Computed values

LAK on r2SCAN geometries predicts that an O atom (bonded to 2 Ga and 1 Zn at 1.83 to 2.04 Å) in amorphous InGaZnO4 of low density (5.24 g/cm³) (defect-free, quenched sample 6) (remark: such values missed their lab check; a learned potential made the glass) has a NQCC C_Q for ¹⁷O of 4.76 MHz.